DFT results

Task: estimate the LAK on r²SCAN geometries result for an In atom (bonded to 5 O and 1 H; to 5 O without the defect; 1.96 Å from the defect) at interstitial H (charge -1; as H on metal; nearest metals Ga at 1.6 Å, In at 2.0 Å, Ga at 2.9 Å, Ga at 3.1 Å and Ga at 3.1 Å) in low-density amorphous InGaZnO4 (5.24 g/cm³) (remark: such values missed their lab check, which had only other elements; a learned potential made the glass; usually not the lowest form at this charge; the sign means little, as η is near 1).
Answer: ¹¹⁵In C_Q 107 MHz